Computed values

crystal	space group	system	theory	computed electronic band gap [eV]
Mg2O3Zn	Cmc21	(100) face, film thickness 9.8 Å	HSEsol	4.05
CoNi5	Cmmm	(100) face, film thickness 10.4 Å	HSEsol	0.00
SrTiN2	-	(100) film, about 10 Å thick, with Ge for the outermost Ti	DFT-r2SCAN	1.05
Nb4Ta	I4/m	-	HSE03	0.00